First-principles data

Formula	Symmetry	Case	Method	Remark	Result	observed
Li$_2$AgPSe$_4$	#121	-	PBEsol	-	E$_{form}$ -0.5 eV atom⁻¹	-
Sc$_2$IrCrO$_8$	#65	-	r2SCAN	-	DOS near E$_F$ (about ±0.4 eV) 0.291 states/eV per atom; electron spin polarization in an energy window around E$_F$ 60.14 %; max. atomic spin moment m$_s$ 1.387 μ_B	-
LaNiIn	#157	-	PBEsol	-	DOS near E$_F$ (about ±0.4 eV) 0.718 states/eV per atom	-
NiSi	Pmmn	-	HSE06	-	DOS near E$_F$ (about ±0.4 eV) 0.206 states/eV per atom; Hill shear modulus 89.15 GPa; polycrystalline Young's modulus (Hill) 231.2 GPa; VRH Poisson's ratio 0.297; longitudinal sound speed in the polycrystalline material 6.952 km s⁻¹; aggregate shear-wave velocity V$_S$ 3.737 km s⁻¹	NiSi (Pnma): Young's modulus = 132 GPa (average in polycrystalline thin film)
CaPtGa$_2$ (010) surface	#63	thickness t = 15.1 Å	SevenNet-0 (machine-learned potential)	-	surface energy σ 0.5 J/m2	-
Cd$_4$S$_3$Se	#115	In atom occupying a Cd lattice site (next to 2 S and 2 Se), sublattice concentration 1/16	PET-OMat-S+D3(BJ) (machine-learned potential)	-	substitutional energy 0.3 eV	-
La$_5$As$_4$Sb	#71	-	LDA	-	DOS near E$_F$ (about ±0.4 eV) 0.198 states/eV per atom	-
In$_6$Te$_2$Se$_3$S	#156	Pb atom occupying an In lattice site (site 6 of 6), sublattice concentration 1/18	SCAN	doubtful	total spin magnetic moment of the cell 0.254 μ_B; max. atomic spin moment m$_s$ 0.035 μ_B	-
CuAu$_5$Sn$_4$	-	(110) thin film, thickness ≈ 12 Å	vdW-DF2	doubtful	DOS near E$_F$ (about ±0.2 eV) 0.355 states/eV per atom	-
Zr$_3$O	#182	Re atom occupying a Zr lattice site, sublattice concentration 1/18	TM	doubtful: it includes the strain energy of another functional's geometry	substitutional energy 2.3 eV	-
LaAg2Al2	P4/nmm	(100) surface, 11.0 Å film	r2SCAN	-	average nearest-neighbour interatomic distance 2.744 Å; film thickness (nucleus to nucleus) 8.941 Å; shortest interatomic contact 2.531 Å	-
trirutile zinc tantalate	-	-	PBEsol	-	m$_e$* 0.92 m0	-